{"formula": "Tl3AsS3", "sg": "R3m, no. 160", "case": "shear strain of +6.75% between the [0001] and [11-20] directions", "xc": "WC", "hole effective mass (harmonic mean over directions) [m_e]": 0.347}
{"formula": "Sr2SnTiO6", "sg": "Amm2", "xc": "MACE-MPA-0 (machine-learned potential)", "cell volume per atom [Å³/atom]": 13.2}
{"formula": "SnSiO4", "sg": "P21", "case": "+0.75% shear strain between [001] and [010]", "xc": "optB86b-vdW", "remark": "doubtful", "hole effective mass (harmonic mean over directions) [m_e]": 5.023}
{"formula": "ordered Sn0.5Ge0.25Si0.25", "sg": "P-4m2, no. 115", "xc": "PET-OMat-S (machine-learned potential)", "cell volume per atom [Å³/atom]": 29.0}